First-principles data

| Crystal | Symmetry | System | Theory | Remark | Result |
|---|---|---|---|---|---|
| clean Pd(111) surface | - | C atom (bonded to O and Mo; one of 3 alike) of intact adsorbed Mo(CO)6, θ = 0.95 nm⁻² | r2SCAN ΔSCF on r2SCAN+rVV10 geometries | its lab check passed, but had no case like this; at best metastable, as a reacted form is lower | C 1s binding energy (referenced to the Fermi level, calibrated to one measured line) 285.77 eV |
| α-cristobalite SiO₂(101) surface with 4.9 single silanol groups per nm² | - | band of the bend of OH bonded to Si (mixed with the Si-O stretch of OH bonded to Si; 2 modes per cell) at the reacting site after the step O-H* + SiH3(NiPr2) → O-SiH3* + HNiPr2, 1.6 nm² supercell | r2SCAN+rVV10 | such values missed their lab check in r2SCAN+rVV10; the product may have lower forms | lower end of the band's harmonic frequency range 863 cm⁻¹; harmonic frequency ω of the band's highest-frequency mode 887 cm⁻¹; harmonic vibrational frequency for an electric field normal to the surface 882 cm⁻¹; ν̃_harm for in-plane polarised light 867 cm⁻¹ |
| non-crystalline Al₂O₃ layer over a non-crystalline In₃GaZn₂O₈ underlayer | - | O atom (bonded to 2 Zn at 1.97 to 2.29 Å and 2 In at 2.14 to 2.21 Å; 2.6 Å from the defect's centre; 3.2 Å into the amorphous In3GaZn2O8 from the interface) at an O vacancy (charge 0; 5.2 Å into the amorphous In3GaZn2O8 from the interface) in a stack | PBEsol ΔSCF on HSE06 geometries | atoms' shifts narrowly missed their lab check; one small model of the interface | ΔEB(O 1s) relative to the same atom in the defect-free system -0.01 eV; initial-state contribution to the O 1s core-level shift relative to the same atom without the defect 0.24 eV; final-state contribution to the O 1s core-level shift relative to the same atom without the defect -0.25 eV |
| silicon- and carbon-doped cubic rocksalt Al₀.₇₅Sc₀.₂₅N (4.17% of cation sites and 4.17% of anion sites, respectively) | - | fully relaxed Al₃₄Sc₁₂Si₂C₂N₄₆ supercell, one special quasi-random structure | HSE06 on r2SCAN+rVV10 geometries | not checked against measurements | E_VBM − E_VBM(wurtzite), aligned at the anions 0.87 eV; CBM offset from the wurtzite phase with alignment at the anions -0.61 eV |
| Ge on Si's site near the interface of SiO2 on Si0.75Ge0.25(001) strained to Si | - | d = 1.8 Å from interface 2 into a-SiO₂, local coordination 4 × O | HISS | one site in one model; shallow levels aren't counted | charge state stable throughout the band gap of Si₀.₇₅Ge₀.₂₅ 0.00 e |
| a-Ga₂O₃ | - | O atom (bonded to 3 Ga; 2.75 Å from the defect) at an O vacancy (charge +2; the missing O was bonded to 2 Ga; nearest metals Ga at 2.5 Å, Ga at 2.9 Å, Ga at 3.2 Å, Ga at 3.4 Å and Ga at 3.6 Å) | DFT (r2SCAN) | such values missed their lab check; a learned potential made the glass; includes a lasting rearrangement of the glass | ¹⁷O quadrupolar coupling constant C_Q 6.75 MHz; asymmetry ηQ of the quadrupole coupling tensor 0.17 |
| CaAu2 | Imma | - | r2SCAN+SOC | not checked against measurements | ballistic conductance per unit area across the (111) plane 0.497 ×10¹⁵ S/m²; orientation-averaged ballistic conductance per unit area 0.466 ×10¹⁵ S/m² |
| rhombohedral LN | R3c | Ni_Nb defect | hybrid DFT (HSE06) | a further charge may be stable; the carriers may be the host's own; a charge may not be stable; this method missed its lab check | most positive thermodynamically stable charge state 3 e |
| single Ti adatom on a free-standing 2H-MoS₂ monolayer biaxially strained by −2% (compressive) | - | - | hybrid DFT (HSE06) | the same atoms are lower as another defect; not checked against measurements | binding energy of the free neutral atom to the sheet (positive if bound) 1.62 eV |
| amorphous In-Ga-Zn oxide (In:Ga:Zn = 3:2:1) | - | O atom (bonded to 2 In and 1 Ga; 3.55 Å from the defect) at an O vacancy (charge +2; the missing O was bonded to 1 In and 2 Ga; nearest metals Ga at 1.7 Å, In at 2.3 Å, Ga at 2.9 Å, Ga at 3.0 Å and In at 3.5 Å) | LAK on r2SCAN geometries | such values missed their lab check; a learned potential made the glass | ¹⁷O quadrupolar coupling constant C_Q 5.44 MHz |
| WO₃ (amorphous) | - | one Ar atom, bottleneck geometry for a single cell: centre to nearest atom of the empty glass 3.4 Å, shortest guest–glass separation Ar···O 3.40 Å | rev-vdW-DF2 on r2SCAN+rVV10 geometries | not checked against measurements; a learned potential made the glass; its cells are open ones, with large voids; one of the path's saddles is unconfirmed, so the barrier may be too low | permeation energy barrier ΔE_perm (top of the easiest pathway through the glass, with the free gas as zero) -0.10 eV |
| monoclinic hafnium dioxide | - | Ba_Hf–Nb_Hf pair, most stable geometry for each charge state | hybrid DFT (HSE06) | not checked against measurements | (2-/-) defect level above the top of the valence band 4.26 eV; shift per unit pressure of the (-1/-2) defect level measured from the valence band edge, ET − EV 7 meV/GPa; linear pressure coefficient of E_CBM − ε(-1/-2) -7 meV/GPa |
| 4H-carborundum | - | Ru_Si defect, 4H polytype, Si(h) site, q = +1, 1 unpaired electron, no phonon-carrier scattering, defect concentration 1×10²⁰ cm⁻³, directionally averaged | HSE06 (partly with r2SCAN force constants) + T-matrix and Boltzmann transport | the same calculation in r2SCAN missed its lab check on dopants that give free carriers; the defect's scattering is probably a little low; leaves out scattering by the defect's spin or reorientation; rough, as its electronic state depends on the k-points; the force constants are rough | lattice thermal conductivity (T = 300 K, boundary mean free path Λb = 20 nm) 25.5 W/mK; lattice thermal conductivity (T = 300 K, boundary mean free path Λb = 100 nm) 53.3 W/mK; lattice thermal conductivity (T = 300 K, boundary mean free path Λb = 1000 nm) 86.6 W/mK |
| Si₀.₅Ge₀.₅(100)-(2×1) slab whose dimer atoms each carry one Cl | - | surface Si atom (bonded to 2 Si and Ge, and to O of the adsorbate; 3.4 Å below the adsorbate-free surface's top heavy atom) beside reacted N2O (split into N2 (with no bond to the surface) and O (on Si)), θ = 0.82 nm⁻² | r2SCAN+rVV10 | one random arrangement of the alloy; other products may be lower | shortest Si–Si bond length 2.36 angstrom; length of the longest silicon–silicon bond 2.37 angstrom; bond distance R(Si–Ge) 2.38 angstrom; Si(surface)-O(adsorbate) bond distance 1.65 angstrom |
| reaction Al(iPr-amd)(CH3)* → Al(CH3)* + iPr-amd* on Co(0001) | - | iPr-amd: N,N'-diisopropylacetamidinate | harmonic transition-state theory on rev-vdW-DF2 | this method missed its lab check on barriers | log10(kf/s⁻¹) at 200 °C 7.1; log10(kf/s⁻¹) at 300 °C 8.0; log10(kf/s⁻¹) at 400 °C 8.7; log10 of the reverse reaction rate per site in s⁻¹ at unit coverages and 300 °C 8.7 |
| Al(N(CH3)2)3 adsorbed on Al-terminated θ-CuAl2(001) precovered with 2.2 hfac per nm² | - | 1.83 nm² cell, hfac: hexafluoroacetylacetonate | rev-vdW-DF2 | the surface itself rearranges; the layer rearranges into a higher form than its reference, and a lower one may exist; the layer has a lower arrangement that the search missed; the search may have missed a lower arrangement of the layer | q_ads (Bader) 0.00 e; change in surface work function after adsorption -0.43 eV; highest harmonic vibrational frequency of the adsorbate 3109 cm⁻¹ |